* beta-gallium(III) oxide, (Hf(Ga) + Li(Ga)) complex, charge 0, spin 1/2, on the Ga site with 6 O at a mean 2.00 Å and the Ga site with 6 O at a mean 2.00 Å, about C1 symmetry, nucleus: Ga with 4 O at 1.80 to 1.88 Å, 3.3 Å from the atom with the most spin: r2SCAN on HSE06 geometries e²qQ/h for ⁶⁹Ga 19.3 MHz, site spin magnetisation (Voronoi-cell integration) -0.002 electrons
* wurtzite gallium(III) nitride (P6₃mc, No. 186), (Li(Ga) + O(N)) complex, charge 0, spin 1/2, about Cs symmetry, nucleus: Ga with 4 N at 1.92 to 1.96 Å, 1.94 Å from the atom with the most spin, mean of 2 alike: PBEsol on HSE06 geometries e²qQ/h for ⁶⁹Ga 13.4 MHz, site spin magnetisation (Voronoi-cell integration) -0.002 electrons